TiCu3 (Pmmn) was studied in r2SCAN, where its maximum phonon energy equals 35 meV.